Simulation summary

bilayer 3R-MoS₂ with stacking sequence AbA-BcB from bottom to top, at +4% biaxial strain, sites lettered from the bottom, anions in capitals by optB86b-vdW (remark: not checked against measurements; sensitive to the choice of valence shells) -> vdW gap d_vdW (atomic plane to atomic plane) 2.974 Å
bilayer of MoSSe (S-Mo-Se from the bottom) in AbA BaB stacking, sites lettered from the bottom, anions in capitals by LDA (remark: not checked against measurements) -> vdW gap d_vdW (atomic plane to atomic plane) 2.983 Å, electrostatic potential difference (vacuum above minus vacuum below) 1318.3 mV, interlayer shear mode frequency in the rigid-layer approximation 22.4 cm^-1, wavenumber of the rigid-layer breathing mode 35.8 cm^-1
Ab Bc-stacked BN bilayer at 0° twist, at +1% biaxial strain, sites lettered from the bottom, anions in capitals by r2SCAN+rVV10 (remark: not checked against measurements) -> vdW gap d_vdW (atomic plane to atomic plane) 3.293 Å, electrostatic potential difference (vacuum above minus vacuum below) 121.0 mV, interlayer shear mode frequency in the rigid-layer approximation 36.7 cm^-1, wavenumber of the rigid-layer breathing mode 87.5 cm^-1, average electrostatic potential at the top-layer atoms relative to the bottom-layer atoms 118.1 mV, bottom-to-top interlayer electron transfer Δn -3.14 ×10¹² cm⁻²
bilayer α-In₂Se₃ with AcBbA BcCaB stacking (tetrahedral sides facing each other), sites lettered from the bottom, anions in capitals by optB86b-vdW (remark: not checked against measurements; a layer's own planes slip at some shifts, so it may keep its form only by symmetry; sensitive to the choice of valence shells) -> vdW gap d_vdW (atomic plane to atomic plane) 3.034 Å
a bilayer of MoSSe (S-Mo-Se from the bottom) on WSe2 in AbA BcB stacking, sites lettered from the bottom, anions in capitals, strained to a common lattice by rev-vdW-DF2 (remark: not checked against measurements; sensitive to the choice of valence shells) -> vdW gap d_vdW (atomic plane to atomic plane) 3.043 Å
anti-aligned HfS₂ bilayer in the AbC AcB registry, under a vertical pressure of 1 GPa, sites lettered from the bottom, anions in capitals by r2SCAN+rVV10 (remark: not checked against measurements) -> vdW gap d_vdW (atomic plane to atomic plane) 2.957 Å, electrostatic potential difference (vacuum above minus vacuum below) 35.9 mV, interlayer shear mode frequency in the rigid-layer approximation 16.2 cm^-1, wavenumber of the rigid-layer breathing mode 37.8 cm^-1, average electrostatic potential at the top-layer atoms relative to the bottom-layer atoms 26.7 mV, bottom-to-top interlayer electron transfer Δn -0.85 ×10¹² cm⁻²
AbbA BaC-stacked antiparallel heterobilayer of PtS₂ on GaS, sites lettered from the bottom, anions in capitals, strained to a common lattice by rev-vdW-DF2 (remark: not checked against measurements; sensitive to the choice of valence shells) -> vdW gap d_vdW (atomic plane to atomic plane) 3.071 Å
anti-aligned ZrSe₂ bilayer in the AbC AcB registry, under a vertical pressure of 8 GPa, sites lettered from the bottom, anions in capitals by r2SCAN+rVV10 (remark: not checked against measurements) -> vdW gap d_vdW (atomic plane to atomic plane) 2.590 Å, electrostatic potential difference (vacuum above minus vacuum below) 58.3 mV, interlayer shear mode frequency in the rigid-layer approximation 28.4 cm^-1, wavenumber of the rigid-layer breathing mode 65.5 cm^-1, average electrostatic potential at the top-layer atoms relative to the bottom-layer atoms 41.3 mV, bottom-to-top interlayer electron transfer Δn -1.44 ×10¹² cm⁻²